First-principles data

With DFT (r2SCAN), we obtain for CaScCu2Ga2 in P-3m1 a shortest Cu–Ga distance of 2.48 Å, a shortest Sc–Cu distance of 2.82 Å and a shortest Ca–Ga distance of 3.23 Å.